crystal & space group & method & remark & net spin moment [μB per atom] \\
\hline
Co2NiPt2 & Amm2 & GGA-PBEsol & doubtful: it relaxed to a cell whose proportions differ from the given one's by over 8% & 1.01 \\